the reaction Ti(N(CH3)2)2Cl2* → Ti(CH3NCH2)(N(CH3)2)Cl2* + H* on Al-terminated Al3Ti(110) precovered with 2.9 CH3CH(CH2)CH3 per nm² (1.4 nm² cell) was studied in harmonic transition-state theory on r2SCAN+rVV10//rev-vdW-DF2 (remark: the same calculation in rev-vdW-DF2 missed its lab check on clean surfaces' barriers; the layer rearranges into a higher form than its reference, and a lower one may exist; the search may have missed a lower arrangement of the layer; may be too fast, as any rise to the separated fragments isn't counted), where its log10 of the forward rate constant in s⁻¹ (200 °C) equals -2.2, its log10 of the forward rate constant in s⁻¹ (300 °C) equals 0.5, its log10 of the forward rate constant in s⁻¹ (400 °C) equals 2.4 and its log10 of the reaction probability per collision from the gas (300 °C, if the layer doesn't block it) equals -11.5.